DFT results

[RPBE] volume diffusion of zinc in rhodium (remark: the same calculation in r2SCAN missed its lab check): migration energy of the substitutional zinc–rhodium vacancy complex = 1.59 eV